Relaxed structures from a DFT study of these cases:
- the A step (close-packed, with a square microfacet) on the Ti-ended (111) surface of TiN (Fm-3m); unreconstructed, one layer high
- the B step (close-packed, with a triangular microfacet) on the Ti-ended (111) surface of TiN (Fm-3m); unreconstructed, one layer high
- the open step along [11-2] on the Ti-ended (111) surface of TiN (Fm-3m); unreconstructed, one layer high

They can include metastable forms, forms that only their symmetry keeps from distorting, and reference structures, such as a clean host or a free molecule. Many lattices were held, and may come from another functional.

A slab (16 N and 20 Ti atoms), relaxed in PBEsol:
36
Lattice="2.9776 0 0 0 8.9327 0 0 0 25.3" pbc="T T F"
Ti 0.744 3.103 6.203
Ti 2.233 5.661 6.76
N 2.233 3.695 7.359
Ti 0.744 8.239 7.435
N 0.744 6.229 8.006
Ti 2.233 1.782 8.242
N 2.233 8.706 8.718
Ti 0.744 4.226 8.765
Ti 2.233 6.727 9.433
N 0.744 2.255 9.542
Ti 0.744 0.241 10.167
N 2.233 4.739 10.196
Ti 2.233 2.743 10.929
N 0.744 7.196 10.878
N 2.233 0.74 11.609
Ti 0.744 5.207 11.608
N 0.744 3.222 12.314
Ti 2.233 7.681 12.282
Ti 0.744 1.251 13.018
N 2.233 5.71 12.986
Ti 2.233 3.726 13.692
N 0.744 8.193 13.691
N 2.233 1.737 14.422
Ti 0.744 6.19 14.371
N 0.744 4.193 15.104
Ti 2.233 8.691 15.133
N 2.233 6.677 15.758
Ti 0.744 2.205 15.867
Ti 2.233 4.707 16.535
N 0.744 0.227 16.582
Ti 0.744 7.151 17.058
N 2.233 2.704 17.294
Ti 2.233 0.694 17.865
N 0.744 5.238 17.941
Ti 0.744 3.272 18.54
Ti 2.233 5.83 19.097

A slab (31 N and 34 Ti atoms), relaxed in PBEsol:
65
Lattice="2.9776 0 0 1.4888 11.4355 0 0 0 30.1" pbc="T T F"
Ti 2.233 4.006 6.174
Ti 3.722 6.624 6.64
N 2.233 2.243 6.899
Ti 2.233 9.203 7.191
N 0.744 4.727 7.325
Ti 2.233 0.43 7.71
N 2.233 7.268 7.857
Ti 0.744 2.822 8.222
N 3.722 9.801 8.401
Ti 2.233 5.314 8.725
N 0.744 0.872 9.017
Ti 3.722 7.842 9.252
N 2.233 3.405 9.608
Ti 2.233 10.362 9.789
N 3.722 5.913 10.116
Ti 2.233 1.454 10.391
N 2.233 8.431 10.65
Ti 0.744 3.983 10.979
N 3.722 10.948 11.198
Ti 2.233 6.501 11.505
N 0.744 2.035 11.763
Ti 3.722 9.018 12.038
N 2.233 4.561 12.316
Ti 0.744 0.099 12.59
N 3.722 7.08 12.846
Ti 2.233 2.62 13.14
N 2.233 9.596 13.395
Ti 0.744 5.137 13.664
N 2.233 0.68 13.955
Ti 2.233 7.654 14.207
N 0.744 3.2 14.508
Ti 3.722 10.176 14.766
N 2.233 5.718 15.05
Ti 0.744 1.26 15.334
N 3.722 8.236 15.592
Ti 2.233 3.781 15.893
N 2.233 10.755 16.145
Ti 3.722 6.298 16.436
N 2.233 1.839 16.705
Ti 2.233 8.816 16.96
N 0.744 4.356 17.254
Ti 3.722 11.336 17.51
N 2.233 6.875 17.784
Ti 0.744 2.418 18.062
N 3.722 9.401 18.337
Ti 2.233 4.935 18.595
N 0.744 0.487 18.902
Ti 3.722 7.453 19.121
N 2.233 3.004 19.45
Ti 2.233 9.982 19.709
N 0.744 5.523 19.984
Ti 2.233 1.074 20.311
N 2.233 8.031 20.492
Ti 0.744 3.594 20.848
N 3.722 10.563 21.083
Ti 2.233 6.121 21.375
N 0.744 1.634 21.699
Ti 3.722 8.613 21.878
N 2.233 4.168 22.243
Ti 2.233 11.005 22.39
N 3.722 6.708 22.775
Ti 2.233 2.232 22.909
N 2.233 9.192 23.201
Ti 0.744 4.812 23.46
Ti 2.233 7.429 23.926

A slab (22 N and 25 Ti atoms), relaxed in PBEsol:
47
Lattice="2.9776 0 0 1.4888 11.4355 0 0 0 25.2" pbc="T T F"
Ti 1.489 3.912 6.186
Ti 2.978 6.534 6.652
N 1.489 2.15 6.917
Ti 1.489 9.118 7.209
N 2.978 4.635 7.338
Ti 1.489 0.341 7.732
N 1.489 7.174 7.87
Ti 2.978 2.733 8.235
N 2.978 9.709 8.419
Ti 1.489 5.219 8.734
N 2.978 0.784 9.036
Ti 2.978 7.745 9.262
N 1.489 3.314 9.624
Ti 1.489 10.271 9.81
N 2.978 5.817 10.124
Ti 1.489 1.365 10.421
N 1.489 8.334 10.662
Ti 2.978 3.89 11.003
N 2.978 10.856 11.218
Ti 1.489 6.4 11.523
N 2.978 1.942 11.793
Ti 2.978 8.914 12.041
N 1.489 4.459 12.343
Ti 0 0 12.6
N 2.978 6.976 12.857
Ti 1.489 2.521 13.159
N 1.489 9.494 13.407
Ti 2.978 5.036 13.677
N 1.489 0.58 13.982
Ti 1.489 7.546 14.197
N 2.978 3.101 14.538
Ti 2.978 10.07 14.779
N 1.489 5.619 15.076
Ti 2.978 1.165 15.39
N 2.978 8.121 15.576
Ti 1.489 3.69 15.938
N 1.489 10.651 16.164
Ti 2.978 6.216 16.466
N 1.489 1.727 16.781
Ti 1.489 8.702 16.965
N 2.978 4.261 17.33
Ti 2.978 11.094 17.468
N 1.489 6.8 17.862
Ti 2.978 2.317 17.991
N 2.978 9.285 18.283
Ti 1.489 4.901 18.548
Ti 2.978 7.524 19.014

A slab (30 N and 35 Ti atoms), relaxed in PBEsol:
65
Lattice="2.9776 0 0 1.4888 11.4355 0 0 0 30.6" pbc="T T F"
Ti 1.489 2.777 6.215
Ti 2.978 5.352 6.61
Ti 1.489 7.932 7.127
N 2.978 3.44 7.336
Ti 2.978 10.511 7.679
N 1.489 6.006 7.831
Ti 2.978 1.591 8.327
N 2.978 8.555 8.355
Ti 1.489 4.067 8.708
N 1.489 11.058 8.935
Ti 2.978 6.606 9.211
N 1.489 2.152 9.599
Ti 1.489 9.12 9.753
N 2.978 4.675 10.103
Ti 1.489 0.181 10.343
N 1.489 7.181 10.616
Ti 2.978 2.719 10.942
N 2.978 9.683 11.168
Ti 1.489 5.253 11.481
N 2.978 0.775 11.743
Ti 2.978 7.752 12.009
N 1.489 3.305 12.294
Ti 1.489 10.279 12.556
N 2.978 5.825 12.823
Ti 1.489 1.363 13.129
N 1.489 8.343 13.364
Ti 2.978 3.898 13.658
N 2.978 10.857 13.92
Ti 1.489 6.401 14.182
N 2.978 1.946 14.483
Ti 2.978 8.921 14.741
N 1.489 4.461 15.033
Ti 0 0 15.3
N 2.978 6.975 15.567
Ti 1.489 2.514 15.859
N 1.489 9.489 16.117
Ti 2.978 5.034 16.418
N 1.489 0.578 16.68
Ti 1.489 7.538 16.942
N 2.978 3.093 17.236
Ti 2.978 10.072 17.471
N 1.489 5.611 17.777
Ti 2.978 1.157 18.044
N 2.978 8.131 18.306
Ti 1.489 3.683 18.591
N 1.489 10.66 18.857
Ti 2.978 6.182 19.119
N 1.489 1.753 19.432
Ti 1.489 8.716 19.658
N 2.978 4.254 19.984
Ti 2.978 11.254 20.257
N 1.489 6.761 20.497
Ti 2.978 2.316 20.847
N 2.978 9.284 21.001
Ti 1.489 4.83 21.389
N 2.978 0.378 21.665
Ti 2.978 7.369 21.892
N 1.489 2.88 22.245
Ti 1.489 9.845 22.273
N 2.978 5.43 22.769
Ti 1.489 0.925 22.921
N 1.489 7.996 23.264
Ti 2.978 3.504 23.473
Ti 1.489 6.084 23.99
Ti 2.978 8.659 24.385

A slab (21 N and 26 Ti atoms), relaxed in PBEsol:
47
Lattice="2.9776 0 0 1.4888 11.4355 0 0 0 25.7" pbc="T T F"
Ti 0.744 2.668 6.234
Ti 2.233 5.242 6.623
Ti 3.722 7.833 7.146
N 2.233 3.334 7.359
Ti 2.233 10.41 7.703
N 3.722 5.899 7.845
Ti 2.233 1.49 8.354
N 2.233 8.447 8.374
Ti 0.744 3.962 8.722
N 3.722 10.956 8.956
Ti 2.233 6.495 9.224
N 0.744 2.053 9.624
Ti 3.722 9.015 9.774
N 2.233 4.569 10.119
Ti 0.744 0.084 10.372
N 3.722 7.074 10.626
Ti 2.233 2.625 10.97
N 2.233 9.577 11.186
Ti 0.744 5.152 11.51
N 2.233 0.679 11.771
Ti 2.233 7.627 12.019
N 0.744 3.201 12.329
Ti 3.722 10.175 12.55
N 2.233 5.718 12.85
Ti 0.744 1.261 13.15
N 3.722 8.234 13.371
Ti 2.233 3.808 13.681
N 2.233 10.757 13.929
Ti 3.722 6.284 14.19
N 2.233 1.859 14.514
Ti 2.233 8.81 14.73
N 0.744 4.362 15.074
Ti 3.722 11.352 15.328
N 2.233 6.867 15.581
Ti 0.744 2.42 15.926
N 3.722 9.382 16.076
Ti 2.233 4.94 16.476
N 0.744 0.48 16.744
Ti 3.722 7.474 16.978
N 2.233 2.988 17.326
Ti 2.233 9.945 17.346
N 0.744 5.536 17.855
Ti 2.233 1.025 17.997
N 2.233 8.102 18.341
Ti 0.744 3.603 18.554
Ti 2.233 6.194 19.077
Ti 3.722 8.768 19.466

A slab (37 N and 41 Ti atoms), relaxed in PBEsol:
78
Lattice="2.9776 0 0 0 13.966 0 0 0 30" pbc="T T F"
Ti 0 4.927 6.197
Ti 1.489 7.556 6.561
N 0 3.194 6.991
Ti 0 10.125 6.99
N 1.489 5.689 7.321
Ti 1.489 12.714 7.458
N 0 8.24 7.761
Ti 0 1.415 7.872
N 1.489 10.803 8.192
Ti 1.489 3.824 8.289
N 0 13.35 8.645
Ti 0 6.331 8.695
Ti 1.489 8.888 9.123
N 1.489 1.909 9.162
Ti 0 11.426 9.566
N 0 4.46 9.653
Ti 1.489 13.96 10.01
N 1.489 6.987 10.061
Ti 0 2.541 10.512
N 0 9.526 10.496
N 1.489 12.062 10.942
Ti 1.489 5.089 11.002
N 0 0.633 11.395
Ti 0 7.629 11.428
N 1.489 3.174 11.861
Ti 1.489 10.161 11.86
N 0 5.722 12.313
Ti 0 12.701 12.306
N 1.489 8.26 12.745
Ti 1.489 1.274 12.763
Ti 0 3.814 13.213
N 0 10.799 13.189
Ti 1.489 6.351 13.637
N 1.489 13.335 13.643
N 0 1.905 14.103
Ti 0 8.892 14.082
Ti 1.489 11.432 14.54
N 1.489 4.444 14.557
Ti 0 0 15
N 0 6.983 15
N 1.489 9.522 15.443
Ti 1.489 2.534 15.46
Ti 0 5.074 15.918
N 0 12.061 15.897
N 1.489 0.631 16.357
Ti 1.489 7.615 16.363
N 0 3.167 16.811
Ti 0 10.152 16.787
Ti 1.489 12.692 17.237
N 1.489 5.705 17.255
Ti 0 1.265 17.694
N 0 8.244 17.687
Ti 1.489 3.805 18.14
N 1.489 10.792 18.139
Ti 0 6.337 18.572
N 0 13.333 18.605
Ti 1.489 8.877 18.998
N 1.489 1.904 19.058
N 0 4.44 19.504
Ti 0 11.424 19.488
N 1.489 6.979 19.939
Ti 1.489 0.006 19.99
N 0 9.506 20.347
Ti 0 2.54 20.434
N 1.489 12.057 20.838
Ti 1.489 5.078 20.877
Ti 0 7.635 21.305
N 0 0.616 21.355
Ti 1.489 10.142 21.711
N 1.489 3.163 21.808
Ti 0 12.551 22.128
N 0 5.726 22.239
Ti 1.489 1.252 22.542
N 1.489 8.277 22.679
Ti 0 3.841 23.01
N 0 10.772 23.009
Ti 1.489 6.41 23.439
Ti 0 9.039 23.803

A slab (27 N and 31 Ti atoms), relaxed in PBEsol:
58
Lattice="2.9776 0 0 0 13.966 0 0 0 25.5" pbc="T T F"
Ti 1.489 3.661 6.197
Ti 0 6.288 6.551
N 1.489 1.928 6.996
Ti 1.489 8.858 6.982
N 0 4.422 7.323
Ti 0 11.454 7.461
N 1.489 6.971 7.757
Ti 1.489 0.153 7.877
N 0 9.532 8.187
Ti 0 2.562 8.29
N 1.489 12.082 8.648
Ti 1.489 5.064 8.694
Ti 0 7.615 9.112
N 0 0.645 9.165
Ti 1.489 10.15 9.558
N 1.489 3.196 9.655
Ti 0 12.695 10.014
N 0 5.718 10.056
Ti 1.489 1.282 10.525
N 1.489 8.249 10.484
N 0 10.788 10.932
Ti 0 3.823 11.011
Ti 1.489 6.354 11.43
N 1.489 13.333 11.394
N 0 1.908 11.872
Ti 0 8.883 11.859
N 1.489 4.454 12.325
Ti 1.489 11.418 12.29
Ti 0 0 12.75
N 0 6.983 12.75
Ti 1.489 2.548 13.21
N 1.489 9.512 13.175
Ti 0 5.083 13.641
N 0 12.058 13.628
N 1.489 0.633 14.106
Ti 1.489 7.612 14.07
Ti 0 10.143 14.489
N 0 3.178 14.568
N 1.489 5.716 15.016
Ti 1.489 12.684 14.975
N 0 8.248 15.444
Ti 0 1.271 15.486
N 1.489 10.77 15.845
Ti 1.489 3.815 15.942
N 0 13.321 16.335
Ti 0 6.351 16.388
Ti 1.489 8.902 16.806
N 1.489 1.884 16.852
Ti 0 11.404 17.21
N 0 4.434 17.313
Ti 1.489 13.813 17.623
N 1.489 6.995 17.743
Ti 0 2.512 18.039
N 0 9.544 18.177
Ti 1.489 5.108 18.518
N 1.489 12.038 18.504
Ti 0 7.678 18.949
Ti 1.489 10.304 19.303

A slab (36 N and 42 Ti atoms), relaxed in PBEsol:
78
Lattice="2.9776 0 0 0 13.966 0 0 0 30.4" pbc="T T F"
Ti 2.233 3.675 6.248
Ti 0.744 6.268 6.539
Ti 2.233 8.857 6.955
N 0.744 4.388 7.34
Ti 0.744 11.424 7.412
N 2.233 6.965 7.737
Ti 2.233 0.05 7.851
N 0.744 9.53 8.165
Ti 0.744 2.584 8.405
N 2.233 12.09 8.612
Ti 2.233 5.068 8.686
N 0.744 0.643 9.086
Ti 0.744 7.626 9.09
Ti 2.233 10.163 9.534
N 2.233 3.193 9.654
Ti 0.744 12.708 9.98
N 0.744 5.732 10.055
Ti 2.233 1.254 10.475
N 2.233 8.261 10.467
N 0.744 10.796 10.911
Ti 0.744 3.813 10.973
Ti 2.233 6.367 11.408
N 2.233 13.321 11.371
N 0.744 1.903 11.848
Ti 0.744 8.887 11.833
N 2.233 4.455 12.297
Ti 2.233 11.426 12.274
Ti 0.744 0.005 12.734
N 0.744 6.991 12.723
Ti 2.233 2.549 13.206
N 2.233 9.531 13.159
Ti 0.744 5.096 13.638
N 0.744 12.068 13.609
N 2.233 0.638 14.074
Ti 2.233 7.628 14.055
N 0.744 3.181 14.537
Ti 0.744 10.166 14.51
N 2.233 5.719 14.983
Ti 2.233 12.698 14.968
Ti 0.744 1.268 15.432
N 0.744 8.247 15.417
Ti 2.233 3.8 15.89
N 2.233 10.785 15.863
Ti 0.744 6.338 16.345
N 0.744 13.328 16.326
N 2.233 1.898 16.791
Ti 2.233 8.87 16.762
N 0.744 4.435 17.241
Ti 0.744 11.417 17.194
N 2.233 6.975 17.677
Ti 2.233 13.961 17.666
Ti 0.744 2.54 18.126
N 0.744 9.511 18.103
Ti 2.233 5.079 18.567
N 2.233 12.063 18.552
N 0.744 0.645 19.029
Ti 0.744 7.599 18.992
Ti 2.233 10.153 19.427
N 2.233 3.17 19.489
N 0.744 5.705 19.933
Ti 0.744 12.712 19.925
N 2.233 8.234 20.345
Ti 2.233 1.258 20.42
N 0.744 10.773 20.746
Ti 0.744 3.803 20.866
Ti 2.233 6.34 21.31
N 2.233 13.323 21.314
Ti 0.744 8.898 21.714
N 0.744 1.876 21.788
Ti 2.233 11.382 21.995
N 2.233 4.436 22.235
Ti 0.744 13.916 22.549
N 0.744 7.001 22.663
Ti 2.233 2.542 22.988
N 2.233 9.578 23.06
Ti 0.744 5.109 23.445
Ti 2.233 7.698 23.861
Ti 0.744 10.291 24.152

A slab (26 N and 32 Ti atoms), relaxed in PBEsol:
58
Lattice="2.9776 0 0 0 13.966 0 0 0 25.9" pbc="T T F"
Ti 0.744 2.413 6.247
Ti 2.233 4.999 6.53
Ti 0.744 7.587 6.943
N 2.233 3.123 7.343
Ti 2.233 10.16 7.407
N 0.744 5.698 7.734
Ti 0.744 12.756 7.849
N 2.233 8.259 8.156
Ti 2.233 1.323 8.408
N 0.744 10.819 8.604
Ti 0.744 3.805 8.684
Ti 2.233 6.356 9.084
N 2.233 13.343 9.082
Ti 0.744 8.887 9.522
N 0.744 1.931 9.656
Ti 2.233 11.438 9.975
N 2.233 4.468 10.052
N 0.744 6.989 10.459
Ti 0.744 13.958 10.476
N 2.233 9.518 10.897
Ti 2.233 2.559 10.981
Ti 0.744 5.095 11.415
N 0.744 12.049 11.359
N 2.233 0.636 11.849
Ti 2.233 7.611 11.838
N 0.744 3.187 12.31
Ti 0.744 10.135 12.261
N 2.233 5.721 12.737
Ti 2.233 12.686 12.705
Ti 0.744 1.28 13.195
N 0.744 8.245 13.163
Ti 2.233 3.831 13.639
N 2.233 10.779 13.59
Ti 0.744 6.355 14.062
N 0.744 13.33 14.051
N 2.233 1.917 14.541
Ti 2.233 8.871 14.485
Ti 0.744 11.407 14.919
N 0.744 4.448 15.003
Ti 2.233 0.008 15.424
N 2.233 6.977 15.441
N 0.744 9.498 15.848
Ti 0.744 2.528 15.925
N 2.233 12.035 16.244
Ti 2.233 5.079 16.378
N 0.744 0.623 16.818
Ti 0.744 7.61 16.816
Ti 2.233 10.161 17.216
N 2.233 3.147 17.296
Ti 0.744 12.643 17.492
N 0.744 5.707 17.744
Ti 2.233 1.21 18.051
N 2.233 8.268 18.166
Ti 0.744 3.806 18.493
N 0.744 10.843 18.557
Ti 2.233 6.379 18.957
Ti 0.744 8.967 19.37
Ti 2.233 11.553 19.653

A slab (22 N and 23 Ti atoms), relaxed in PBEsol:
45
Lattice="5.1573 0 0 0.8595 5.0851 0 0 0 27.7" pbc="T T F"
Ti 5.161 0.69 6.202
N 1.667 4.051 6.398
Ti 2.545 2.272 6.862
N 3.468 0.323 7.008
Ti 5.196 3.551 7.518
N 0.874 1.598 7.755
Ti 2.684 4.832 8.106
N 3.426 2.91 8.494
Ti 4.336 1.045 8.871
N 0.866 4.214 9.23
Ti 1.703 2.308 9.556
N 2.591 0.445 9.935
Ti 4.259 3.624 10.285
N 5.165 1.754 10.661
Ti 1.703 4.939 11.011
N 2.572 3.05 11.356
Ti 3.445 1.168 11.725
N 5.149 4.358 12.059
Ti 0.879 2.485 12.432
N 1.713 0.576 12.768
Ti 3.459 3.787 13.155
N 4.297 1.886 13.49
Ti 0 0 13.85
N 1.72 3.199 14.21
Ti 2.558 1.298 14.545
N 4.304 4.509 14.932
Ti 5.138 2.6 15.268
N 0.867 0.727 15.641
Ti 2.572 3.917 15.975
N 3.445 2.035 16.344
Ti 4.314 0.146 16.689
N 0.852 3.331 17.039
Ti 1.758 1.461 17.415
N 3.426 4.64 17.765
Ti 4.314 2.777 18.144
N 5.151 0.871 18.47
Ti 1.681 4.04 18.829
N 2.591 2.175 19.206
Ti 3.333 0.253 19.594
N 5.143 3.488 19.945
Ti 0.821 1.534 20.182
N 2.549 4.762 20.692
Ti 3.472 2.813 20.838
N 4.35 1.034 21.302
Ti 0.856 4.395 21.498

A slab (16 N and 17 Ti atoms), relaxed in PBEsol:
33
Lattice="5.1573 0 0 0.8595 5.0851 0 0 0 23.4" pbc="T T F"
Ti 2.578 4.604 6.194
N 3.388 2.886 6.386
Ti 4.262 1.11 6.858
N 0.886 4.246 6.998
Ti 1.755 2.39 7.513
N 2.592 0.433 7.737
Ti 4.405 3.671 8.103
N 5.142 1.745 8.479
Ti 1.76 4.972 8.866
N 2.58 3.049 9.222
Ti 3.427 1.148 9.547
N 5.169 4.368 9.929
Ti 0.813 2.457 10.262
N 1.731 0.595 10.655
Ti 3.408 3.766 10.991
N 4.298 1.887 11.348
Ti 0 0 11.7
N 1.719 3.198 12.052
Ti 2.609 1.32 12.409
N 4.286 4.49 12.745
Ti 5.204 2.628 13.138
N 0.848 0.717 13.471
Ti 2.59 3.937 13.853
N 3.437 2.037 14.178
Ti 4.256 0.113 14.534
N 0.875 3.34 14.921
Ti 1.611 1.414 15.297
N 3.424 4.652 15.663
Ti 4.262 2.695 15.887
N 5.13 0.839 16.402
Ti 1.755 3.975 16.542
N 2.629 2.199 17.014
Ti 3.439 0.481 17.206

A slab (21 N and 24 Ti atoms), relaxed in PBEsol:
45
Lattice="5.1573 0 0 0.8595 5.0851 0 0 0 28.4" pbc="T T F"
Ti 3.794 0.199 6.194
Ti 1.325 1.463 6.857
N 3.013 4.7 7.007
Ti 3.848 2.884 7.54
N 4.75 0.964 7.731
Ti 1.37 4.188 8.183
N 2.141 2.264 8.478
Ti 3.06 0.382 8.866
N 4.73 3.558 9.222
Ti 0.432 1.677 9.53
N 2.157 4.873 9.937
Ti 2.988 2.961 10.272
N 3.883 1.1 10.652
Ti 5.56 4.279 10.992
N 1.289 2.402 11.35
Ti 2.142 0.506 11.717
N 3.863 3.702 12.057
Ti 4.746 1.827 12.436
N 1.282 5.007 12.764
Ti 2.17 3.137 13.152
N 3.002 1.229 13.474
Ti 4.737 4.438 13.852
N 0.43 2.543 14.2
Ti 1.28 0.647 14.548
N 3.015 3.856 14.926
Ti 3.847 1.948 15.248
N 4.735 0.078 15.636
Ti 1.271 3.259 15.964
N 2.154 1.383 16.343
Ti 3.875 4.579 16.683
N 4.727 2.683 17.05
Ti 0.457 0.806 17.408
N 2.133 3.985 17.748
Ti 3.029 2.124 18.128
N 3.86 0.212 18.463
Ti 5.585 3.409 18.87
N 1.286 1.527 19.178
Ti 2.956 4.703 19.534
N 3.876 2.821 19.922
Ti 4.647 0.897 20.217
N 1.267 4.121 20.669
Ti 2.169 2.201 20.86
N 3.004 0.385 21.393
Ti 4.691 3.622 21.543
Ti 2.223 4.886 22.206

A slab (15 N and 18 Ti atoms), relaxed in PBEsol:
33
Lattice="5.1573 0 0 0.8595 5.0851 0 0 0 24.1" pbc="T T F"
Ti 1.21 4.116 6.189
Ti 3.046 0.302 6.854
N 4.729 3.537 6.993
Ti 0.41 1.726 7.539
N 2.172 4.888 7.712
Ti 3.093 3.031 8.184
N 3.857 1.102 8.46
Ti 5.643 4.308 8.863
N 1.29 2.395 9.209
Ti 2.155 0.52 9.526
N 3.873 3.711 9.928
Ti 4.707 1.8 10.262
N 1.309 5.025 10.649
Ti 2.108 3.111 10.964
N 3.013 1.243 11.347
Ti 4.709 4.414 11.685
N 0.43 2.543 12.05
Ti 1.308 0.671 12.415
N 3.004 3.842 12.753
Ti 3.909 1.974 13.136
N 4.708 0.06 13.451
Ti 1.31 3.285 13.838
N 2.144 1.375 14.172
Ti 3.861 4.565 14.574
N 4.726 2.69 14.891
Ti 0.374 0.777 15.237
N 2.16 3.983 15.64
Ti 2.924 2.054 15.916
N 3.845 0.197 16.388
Ti 5.607 3.359 16.561
N 1.288 1.548 17.107
Ti 2.971 4.783 17.246
Ti 4.806 0.969 17.911

A slab (36 N and 39 Ti atoms), relaxed in PBEsol:
75
Lattice="5.1573 0 0 0.8595 7.8308 0 0 0 29.6" pbc="T T F"
Ti 0.894 4.306 6.215
Ti 3.488 5.809 6.628
N 1.647 2.631 6.743
Ti 0.856 7.22 7.041
N 4.331 4.066 7.115
Ti 2.496 0.96 7.465
N 1.752 5.48 7.595
Ti 5.174 2.336 7.937
N 4.315 6.911 8.051
Ti 2.641 3.701 8.299
N 0.852 0.469 8.524
Ti 5.2 5.109 8.817
N 3.413 1.882 9.006
Ti 2.602 6.509 9.221
N 0.863 3.301 9.498
Ti 4.299 0.097 9.675
N 3.448 4.722 9.956
Ti 1.701 1.501 10.167
N 0.87 6.146 10.421
Ti 4.269 2.913 10.646
N 3.44 7.55 10.868
Ti 1.713 4.333 11.118
N 5.152 1.135 11.331
Ti 4.29 5.755 11.581
N 2.574 2.548 11.797
Ti 1.707 7.17 12.038
N 5.153 3.961 12.25
Ti 3.439 0.763 12.496
N 2.576 5.378 12.713
Ti 0.871 2.181 12.956
N 5.157 6.795 13.179
Ti 3.451 3.597 13.421
N 1.718 0.377 13.64
Ti 0.87 5.007 13.876
N 4.296 1.791 14.103
Ti 3.445 6.418 14.328
N 1.719 3.207 14.567
Ti 0 0 14.8
N 4.298 4.624 15.033
Ti 2.571 1.413 15.272
N 1.721 6.04 15.497
Ti 5.147 2.824 15.724
N 4.299 7.454 15.96
Ti 2.566 4.234 16.179
N 0.86 1.036 16.421
Ti 5.146 5.65 16.644
N 3.441 2.453 16.887
Ti 2.578 7.068 17.104
N 0.864 3.869 17.35
Ti 4.309 0.66 17.562
N 3.443 5.283 17.803
Ti 1.727 2.076 18.019
N 0.865 6.696 18.269
Ti 4.304 3.498 18.482
N 2.577 0.281 18.732
Ti 1.748 4.918 18.954
N 5.147 1.685 19.179
Ti 4.316 6.329 19.433
N 2.569 3.109 19.644
Ti 1.718 7.733 19.925
N 5.154 4.53 20.102
Ti 3.415 1.321 20.379
N 2.604 5.949 20.594
Ti 0.817 2.722 20.783
N 5.164 7.362 21.076
Ti 3.376 4.129 21.301
N 1.702 0.92 21.549
Ti 0.843 5.495 21.663
N 4.265 2.351 22.005
Ti 3.521 6.871 22.135
N 1.686 3.765 22.485
Ti 5.161 0.61 22.559
N 4.37 5.2 22.857
Ti 2.529 2.022 22.972
Ti 5.122 3.525 23.385

A slab (25 N and 28 Ti atoms), relaxed in PBEsol:
53
Lattice="5.1573 0 0 0.8595 7.8308 0 0 0 24.5" pbc="T T F"
Ti 3.898 4.259 6.21
Ti 1.334 5.763 6.621
N 4.654 2.585 6.738
Ti 3.859 7.172 7.037
N 2.18 4.021 7.109
Ti 0.34 0.915 7.465
N 4.76 5.434 7.587
Ti 3.024 2.291 7.934
N 2.164 6.868 8.042
Ti 0.49 3.657 8.29
N 3.857 0.424 8.518
Ti 3.052 5.068 8.809
N 1.261 1.835 8.996
Ti 5.611 6.465 9.212
N 3.867 3.255 9.488
Ti 2.148 0.054 9.673
N 1.296 4.676 9.948
Ti 4.707 1.456 10.172
N 3.878 6.098 10.415
Ti 2.116 2.868 10.641
N 1.291 7.502 10.862
Ti 4.713 4.278 11.102
N 3.004 1.085 11.327
Ti 2.135 5.699 11.57
N 0.427 2.501 11.795
Ti 4.717 7.117 12.025
N 3.008 3.915 12.25
Ti 1.3 0.713 12.475
N 5.59 5.33 12.705
Ti 3.881 2.132 12.93
N 3.013 6.746 13.173
Ti 1.303 3.553 13.398
N 4.725 0.329 13.638
Ti 3.901 4.963 13.859
N 2.139 1.733 14.085
Ti 1.309 6.374 14.328
N 4.721 3.155 14.552
Ti 3.869 7.776 14.827
N 2.15 4.576 15.012
Ti 0.406 1.366 15.288
N 4.755 5.996 15.504
Ti 2.965 2.763 15.691
N 2.159 7.407 15.982
Ti 5.527 4.174 16.21
N 3.853 0.963 16.458
Ti 2.993 5.54 16.566
N 1.257 2.397 16.913
Ti 5.677 6.916 17.035
N 3.837 3.81 17.391
Ti 2.157 0.659 17.463
N 1.363 5.246 17.762
Ti 4.683 2.068 17.879
Ti 2.119 3.572 18.29

A slab (35 N and 40 Ti atoms), relaxed in PBEsol:
75
Lattice="5.1573 0 0 0.8595 7.8308 0 0 0 30" pbc="T T F"
Ti 4.657 3.705 6.174
Ti 2.197 5.09 6.592
Ti 4.738 6.518 6.995
N 3.012 3.305 7.084
Ti 1.261 0.13 7.455
N 5.611 4.756 7.563
Ti 3.845 1.622 7.958
N 3.018 6.209 8.027
Ti 1.369 3.026 8.341
N 5.593 7.612 8.469
Ti 3.902 4.411 8.769
N 2.129 1.184 8.949
Ti 1.289 5.811 9.192
N 4.724 2.596 9.468
Ti 3.881 7.233 9.652
N 2.151 4.017 9.932
Ti 0.442 0.804 10.111
N 4.735 5.438 10.391
Ti 2.988 2.196 10.614
N 2.151 6.845 10.84
Ti 0.411 3.62 11.075
N 3.871 0.425 11.302
Ti 3.002 5.042 11.534
N 1.288 1.842 11.767
Ti 5.579 6.465 12.01
N 3.864 3.258 12.225
Ti 2.139 0.05 12.475
N 1.287 4.672 12.679
Ti 4.735 1.474 12.92
N 3.866 6.086 13.14
Ti 2.16 2.894 13.395
N 1.286 7.502 13.608
Ti 4.736 4.307 13.857
N 3.005 1.084 14.07
Ti 2.159 5.714 14.305
N 0.426 2.497 14.532
Ti 4.734 7.125 14.762
N 3.008 3.915 15
Ti 1.282 0.705 15.238
N 5.591 5.333 15.468
Ti 3.858 2.117 15.695
N 3.012 6.746 15.93
Ti 1.281 3.524 16.143
N 4.731 0.329 16.392
Ti 3.856 4.937 16.605
N 2.151 1.745 16.86
Ti 1.282 6.357 17.08
N 4.73 3.159 17.321
Ti 3.878 7.781 17.525
N 2.153 4.573 17.775
Ti 0.438 1.366 17.99
N 4.729 5.989 18.233
Ti 3.015 2.789 18.466
N 2.146 7.406 18.698
Ti 5.606 4.211 18.925
N 3.866 0.986 19.16
Ti 3.029 5.635 19.386
N 1.282 2.393 19.609
Ti 5.575 7.027 19.889
N 3.865 3.814 20.068
Ti 2.136 0.597 20.348
N 1.293 5.235 20.532
Ti 4.728 2.02 20.808
N 3.888 6.646 21.051
Ti 2.115 3.42 21.231
N 0.424 0.219 21.531
Ti 4.648 4.805 21.659
N 2.999 1.622 21.973
Ti 2.171 6.209 22.042
N 0.405 3.075 22.437
Ti 4.756 7.701 22.545
N 3.005 4.526 22.916
Ti 1.279 1.312 23.005
Ti 3.82 2.741 23.408
Ti 1.36 4.126 23.826
